First-principles data

r2SCAN predicts that the Mg$_{2}$PtCu$_{3}$ (02-21) surface [R-3m, no. 166] has a work function Φ of 4.14 eV.

PBEsol gives the Pt$_{2}$HfIn (110) surface [Fm-3m, no. 225] a work function Φ of 4.37 eV.

r2SCAN predicts that the In$_{2}$Sn$_{4}$Te (0001) surface [P-3m1, no. 164] has a work function Φ of 5.34 eV.

r2SCAN predicts that the TiW$_{2}$Au (111) surface [P4$_{2}$/mmc, no. 131] has a work function Φ of 4.23 eV.

r2SCAN predicts that the Ti$_{4}$NbOs (10-1) surface [C2/m, no. 12] has a work function Φ of 3.46 eV.

r2SCAN gives the IrCd$_{4}$ (110) surface [Im-3m, no. 229] a work function Φ of 3.82 eV.

r2SCAN gives the HfMo$_{7}$ (130) surface [C2/m, no. 12] a work function Φ of 3.77 eV.

r2SCAN gives the B2 IrAl (221) surface a work function Φ of 4.83 eV.